Calculated properties

Formula  Space group  System  Method  V/N [A^3/atom]
TlCsO₂  R3̄m  -  r2SCAN+D3(BJ)-ATM  18
SnPbNa₂Cl₆  R3  uniaxially strained by -2% along [0001]  PBEsol  28